Compound	System	Functional	Remark	Result
a-HfO2 (6.7 OH/nm²)	surface O atom (bonded to H and 2 Hf, and to Ta of the adsorbate; 2.4 Å below the adsorbate-free surface's top heavy atom) beside intact adsorbed TaF5, surface concentration Γ = 0.84 nm⁻²	HSE06 ΔSCF on r2SCAN+rVV10 geometries	its lab check passed, but had no case like this; one small patch, and a learned potential made the glass	core-level O 1s binding energy (from the vacuum level of the adsorbate-free surface, calibrated to one measured line) 537.01 eV; core-level O 1s binding-energy shift (relative to the substrate's own line) 2.66 eV
a-Al2O3 (7.2 OH/nm²)	surface O atom (bonded to H and 2 Al, and to W of the adsorbate; donating an H bond to O; 1.3 Å below the adsorbate-free surface's top heavy atom) beside intact adsorbed W(NtBu)2(NMe2)2, surface concentration Γ = 0.45 nm⁻²	r2SCAN ΔSCF on r2SCAN+rVV10 geometries	its lab check passed, but had no case like this; one small patch, and a learned potential made the glass; the surface is metastable, as it has a lower form; at best metastable, as a reacted form is lower	core-level O 1s binding energy (from the vacuum level of the adsorbate-free surface, calibrated to one measured line) 537.17 eV; core-level O 1s binding-energy shift (relative to the substrate's own line) 1.14 eV; initial-state part of the O 1s shift (relative to the substrate's own line) 1.13 eV; final-state (screening) part of the O 1s shift (relative to the substrate's own line) 0.01 eV
hydroxylated monoclinic ZrO2(-111), with 4.5 bridging OH per nm²	surface O atom (bonded to H and Zr, and to Si of the adsorbate; 0.9 Å above the adsorbate-free surface's top heavy atom) beside intact adsorbed SiCl4, coverage 0.75 per nm²	r2SCAN ΔSCF on r2SCAN+rVV10 geometries	its lab check passed, but had no case like this; partly dissociated, with a bond stretched by over 18%; a bond of the surface opens	core-level O 1s binding energy (from the vacuum level of the adsorbate-free surface, calibrated to one measured line) 537.26 eV; core-level O 1s binding-energy shift (relative to the substrate's own line) 2.60 eV; initial-state part of the O 1s shift (relative to the substrate's own line) 1.20 eV; final-state (screening) part of the O 1s shift (relative to the substrate's own line) 1.40 eV
bare hexagonal La2O3(0001) surface	O atom (bonded to C, and to La of the surface; accepting an H bond from O) of intact adsorbed acetylacetone (enol), surface concentration Γ = 0.83 nm⁻²	r2SCAN ΔSCF on r2SCAN+rVV10 geometries	its lab check passed, but had no case like this; at best metastable, as a reacted form is lower; a little less sure, as it converged slowly	core-level O 1s binding energy (from the vacuum level of the adsorbate-free surface, calibrated to one measured line) 535.39 eV